- Pt$_7$Zn$_{12}$ [Pbam, orthorhombic]: r2SCAN Pt 5d electron count per atom (filled states) 9.3, Pt 5d-band center vs. E$_F$ (occupied states) -3.71 eV, Zn 3d electron count per atom (filled states) 10, Zn 3d-band center vs. E$_F$ (occupied states) -7.64 eV
- Bi$_2$Sr$_3$ [R$\bar{3}$, rhombohedral]: HSE06 theoretical fundamental gap including spin–orbit effects 0.23 eV
- NbP$_2$S$_6$ [P1, triclinic]: r²SCAN+rVV10 effective mass of electrons in the layer plane 1.8 m₀, density of states effective mass for electrons 2.4 m₀, N$_C$ (300 K) 9.6e+19 cm^-3, CB1–CB2 separation within the CBM spin channel 0.08 eV, separation between E$_c$↑ and E$_c$↓ 0.18 eV, hole effective mass m$_h$* 4.9 m₀
- Ca$_3$Li$_4$Mn$_2$N$_6$ [C2/m, monoclinic]: r²SCAN with spin–orbit coupling MAE per unit volume 0.068 MJ/m³, magnetic anisotropy energy (MAE) 0.036 meV per magnetic atom
- NdPtSb [P6$_3$mc, hexagonal]: r2SCAN (remark: 4f levels left out) theoretical energy gap 0.00 eV
- AgIn$_4$Pd$_2$Rh [R$\bar{3}$m, rhombohedral]: r2SCAN lightness in the CIE L*a*b* color space 76, CIELAB a* (+ red, − green) 4, b* (CIELAB color) 6, CIELAB chroma 8
- F$_6$PdRbRh [Imma, orthorhombic]: r2SCAN energy offset ΔE to the next same-spin valence band 0.04 eV
- BeS$_5$Zn$_4$ [I$\bar{4}$m2, tetragonal]: r²SCAN shifted to the HSE06 gap optical absorption edge at 1 μm⁻¹ (direct transitions only) 3.80 eV, theoretical absorption onset relative to the band gap 0.04 eV, optical absorption edge at 10 μm⁻¹ (direct transitions only) 4.67 eV, optical absorption coefficient for vertical transitions at a wavelength of 589 nm 0.00 per μm, maximum theoretical PV efficiency for a 0.5-micrometer-thick absorber (direct absorption only) 0.3 %
- CuAsTe [C2/m]: r2SCAN maximum ρλ over the transport axes 79.8 ×10⁻¹⁶ Ω m²
- Ag$_6$BaSb$_2$ [P4/mmm, tetragonal]: r2SCAN ⟨ε$_2$^inter⟩ (800–2500 nm) 24
- AsBeLiO$_4$ [I$\bar{4}$, tetragonal]: r2SCAN theoretical energy gap 5.33 eV
- C$_{14}$H$_{15}$N$_5$S [P$\bar{1}$, triclinic]: r²SCAN+rVV10 shifted to the HSE06 gap refractive index at 589 nm in a direction 37° from the b axis 1.59, refractive index at 589 nm for light polarized at 39° to a 2.08, refractive index at 589 nm at 49° to the c axis 3.07
- ScMnGa2 [Cmcm]: r2SCAN spectral width of the hyperbolic regime 0.00 eV, ⟨ε$_2$^inter⟩ (800–2500 nm) 26
- Cr$_2$HfO$_9$Sr$_3$ [C2, monoclinic]: r²SCAN+U average spin moment per Cr atom including induced moments 2 μ_B
- PRbS$_4$Sn [P2$_1$/m, monoclinic]: r²SCAN+rVV10 density 3.37 g/cm³
- Ba2GaAsP [Pmmn]: r²SCAN+rVV10 magnitude of e²qQ/h at the Ga site 25.9 MHz, highest-frequency Ga NQR line 14.8 MHz, V$_{zz}$(As) 14.5 ×10²¹ V/m², asymmetry parameter η of the As EFG tensor 0.75, magnitude of e²qQ/h at the As site 109 MHz, highest-frequency As NQR line 59.5 MHz